We ran r²SCAN on lithium yttrium polyphosphate [C2/c] and found that its E$_f$ is -2.67 eV/atom. When P1 Sr1 Zn1 [Pnma] is calculated with r²SCAN, the E$_f$ is -0.82 eV/atom. We ran r²SCAN on As1 Cu2 La1 N1 [Cmcm] and found that its E$_f$ is -0.71 eV/atom. We ran r²SCAN on Pd1 Rh4 Ru1 [P4/mmm] and found that its E$_f$ is 0.05 eV/atom. We ran r²SCAN on ordered Hf$_{0.5}$Zr$_{1.5}$Ni [P4mm] and found that its E$_f$ is -0.25 eV/atom. We ran r²SCAN on Co6 Pd1 Y12 [Im$\bar{3}$] and found that its E$_f$ is -0.11 eV/atom. When Ca1 La1 Ni4 Si2 [P$\bar{6}$m2] is calculated with r²SCAN, the E$_f$ is -0.59 eV/atom. When C$_8$H$_{16}$N$_2$O$_6$S [C2/c] is calculated with r2SCAN+rVV10, the E$_f$ is -0.56 eV/atom.